{"formula": "clean (10-10) surface of wurtzite ZnO", "case": "reacted SiMe3Cl (split into C3H9Si (on O) and Cl (on Zn)), coverage 0.75 per nm²", "xc": "r²SCAN on r²SCAN+rVV10 geometries", "remark": "other products may be lower", "adsorbate-induced VL shift vs. the surface before adsorption [eV]": -0.22}
{"formula": "HF-induced Si–C bond scission in Si(OH)3–CH3 (low-k OSG cluster model) in water", "case": "no further explicit waters, etchant at 1 mol/L, associative path", "xc": "ωB97M-V/C-PCM//B3LYP-D4", "remark": "this method missed its lab check; the change with temperature is unreliable", "log10 of the Eyring rate constant per bond (s⁻¹) at 80 °C and 1 M etchant": -12.3}
{"formula": "(0001) face of β-Si3N4 bearing 6.0 NH2 and 6.0 NH per 100 Å²", "case": "reaction N-H* + SiH3Me → N-SiH2Me* + H2 (first ligand exchange), 1.50 nm² cell", "xc": "transition-state theory on RPBE//r²SCAN+rVV10", "remark": "r2SCAN+rVV10 missed its lab check on barriers", "log10 of the reaction rate per free site (s⁻¹) from the gas phase at 1 Torr and 100 °C": -22.2, "log10 of the reaction rate per free site (s⁻¹) from the gas phase at 1 Torr and 200 °C": -17.1, "log10 of the reaction rate per free site (s⁻¹) from the gas phase at 1 Torr and 300 °C": -13.8, "log10 of the reaction rate per free site (s⁻¹) from the gas phase at 1 Torr and 400 °C": -11.4}
{"formula": "one Cl atom replacing one O atom in amorphous In-Zn oxide (In:Zn atomic ratio 1:5)", "case": "at an O site originally bonded to Zn at 1.94 Å, Zn at 1.94 Å, Zn at 2.03 Å, Zn at 2.14 Å", "xc": "HSE06 (relaxed in HSE06)", "remark": "a learned potential made the glass; not checked against measurements; one site in one model; includes a lasting rearrangement of the glass", "Fermi level, counted upwards from the conduction band minimum, at which the ion takes two electrons and parts into a neutral O vacancy and a distant ion (charge +1) [eV]": 1.20}
{"formula": "AlAs", "sg": "F-43m", "case": "Fe on Al's site at the Al core of the 90° Shockley partial, Burgers vector 1/6⟨112⟩, line along ⟨110⟩, glide plane (111), core structure: glide set, with the double-period reconstruction, one defect per 16.1 Å of line", "xc": "r2SCAN meta-GGA", "remark": "not checked against measurements; includes the potential of a charged line, which depends on the cell", "core-site defect level (+1/0) above bulk E_v [eV]": 1.13}
{"formula": "gaseous RhF(OH)", "case": "name: fluoro(hydroxo)rhodium", "xc": "G0W0@ωB97X-D3(BJ)//ωB97X-D3(BJ)", "remark": "not checked against measurements", "binding energy of occupied level 13 counted down from the HOMO, degenerate levels counted once [eV]": 17.5, "binding energy of occupied level 14 counted down from the HOMO, degenerate levels counted once [eV]": 18.1, "binding energy of occupied level 15 counted down from the HOMO, degenerate levels counted once [eV]": 30.4, "binding energy of occupied level 16 counted down from the HOMO, degenerate levels counted once [eV]": 31.2, "binding energy of occupied level 17 counted down from the HOMO, degenerate levels counted once [eV]": 34.9}
{"formula": "a free-standing (100) film of 8 cation layers cut from rock salt (Fm-3m) GaN", "case": "2×2 cell, with 2 H2O taken up on each face per 36 Å² cell", "xc": "PBEsol on r²SCAN+rVV10 geometries", "remark": "not checked against measurements; it may have no barrier to the lower form; sensitive to the arrangement of H; only metastable", "magnitude of the vacuum-level step across the film [eV]": 0.00}
{"formula": "bare C54-TiSi2(001)", "case": "C atom (in C5H5Co; bonded to H, 2 C and Co; one of 5 alike) of reacted CoCp(CO)2 (split into C5H5Co (on Si and Ti), CO (on Ti) and CO (on Si and Ti)), coverage 0.64 per nm²", "xc": "r²SCAN ΔSCF on r²SCAN+rVV10 geometries", "remark": "not checked against measurements; the thin slab distorts; the surface is metastable, as it has a lower form; other products may be lower", "initial-state part of the C 1s shift (relative to C bonded to H, 2 C and Co in gaseous CoCp(CO)2, after adding the adsorbate-free surface's work function) [eV]": -0.42}
{"formula": "glassy MgSiO3", "case": "reaction Si-O + HBr → Si-Br + H-O of one molecule with one Si-O bond, at one 1.73 Å bond picked as typical, with the attacked Si bonded to 4 O, and the leaving O to 2 Si and 1 Mg at angles of 120° and 132° to the bond", "xc": "r²SCAN+rVV10", "remark": "this method missed its lab check on reaction energies; a learned potential made the glass; other bonds change too; the search is unsure in glasses with a metal; the molecule falls apart with no barrier", "reaction free energy (25 °C, 1 bar of each gas) [eV]": 2.01, "reaction free energy (400 °C, 1 bar of each gas) [eV]": 2.62, "reaction free energy (900 °C, 1 bar of each gas) [eV]": 3.40}
{"formula": "hydroxylated bixbyite In2O3(111), with 3.4 bridging OH per nm²", "case": "etch step *In + *OH + HF(g) + H2O(g) → *In-F + H2O(g) + H2O(g) (HF turning OH into H2O, with H2O as the proton's relay), 1.78 nm² cell", "xc": "r²SCAN+rVV10", "remark": "not checked against measurements; a higher saddle may lie on the way; includes a rearrangement after desorption; no saddle was found; the barrier from the intact adsorbed state is unknown", "effective barrier (largest energy rise from an earlier to a later state along the pathway, including desorption) [eV]": 1.98}
{"formula": "heavily manganese-doped β-Ga2O3 (C2/m) with dopants occupying 4.17% of the gallium sites (1.6×10²¹ atoms/cm³)", "case": "periodic array of neutral dopants, site beside 6 O, at the undoped r2SCAN lattice, site symmetry m, no spin-orbit coupling", "xc": "r2SCAN meta-GGA", "remark": "not checked against measurements; another form is close in energy, and other methods may prefer it; one dopant per cell can't show mixed charge states", "number of free carriers per dopant atom in the host bands": 0.00}
{"formula": "ZrAl", "sg": "Cmcm", "case": "pair made of an interstitial C atom and the Al vacancy, in a hole beside the vacant site", "xc": "r²SCAN + defect scattering theory", "remark": "not checked against measurements", "average residual resistivity per at.% over crystal directions, dilute limit [μΩ cm per at.%]": 36.0, "dilute-limit defect resistivity per at.% for current along a [μΩ cm per at.%]": 15.2, "dilute-limit defect resistivity per at.% for current along b [μΩ cm per at.%]": 50.1, "dilute-limit defect resistivity per at.% for current along c [μΩ cm per at.%]": 42.6}
{"formula": "InP", "sg": "F-43m", "case": "C on P's site at the P core of the 90° Shockley partial, Burgers vector 1/6⟨112⟩, line along ⟨110⟩, glide plane (111), core structure: glide set, with the double-period reconstruction, one defect per 16.7 Å of line", "xc": "HSE06 on r²SCAN geometries", "remark": "the same calculation in r2SCAN missed its lab check in Si; includes the potential of a charged line, which depends on the cell", "binding energy to the dislocation (positive = attractive) at a Fermi level 0.55 eV above the VBM [eV]": 0.63, "binding energy to the dislocation (positive = attractive) at a Fermi level 1.35 eV above the VBM [eV]": 0.63}
{"formula": "the reaction Al(Me-amd)* → Al* + Me-amd* on Al/Cu-terminated η2-CuAl(001) (axes b < c < a)", "case": "Me-amd: N,N'-dimethylacetamidinate", "xc": "RPBE//rev-vdW-DF2", "remark": "the barrier may be far too high, as the path may not begin at the reactant's lowest pose; DFT didn't follow the whole path", "barrier height from the adsorbed reactant to the transition state [eV]": 0.28}
{"formula": "diamond(100)-(2×1), with one H on each dimer atom, after replacing 11.9 H per nm² by Br", "case": "1.01 nm² cell", "xc": "r²SCAN+rVV10", "remark": "a rebuilt layer, which a real surface needn't reach; this method missed its lab check on level shifts", "shift of the vacuum level from the unmodified surface, relative to the potential deep in the slab [eV]": 2.07}
{"formula": "amorphous In-Ga-Zn oxide (In:Ga:Zn = 2:3:1)", "case": "In atom (bonded to 5 O; 3.57 Å from the defect) at an O vacancy holding two H (charge +2; as one H on metal and a hydroxyl; the missing O was bonded to 2 In and 2 Ga; nearest metals Ga at 1.9 Å, Ga at 2.4 Å, In at 2.5 Å, In at 3.0 Å and In at 3.4 Å)", "xc": "LAK on r²SCAN geometries", "remark": "such values missed their lab check, which had only other elements; a learned potential made the glass", "¹¹⁵In quadrupolar coupling constant C_Q [MHz]": -198}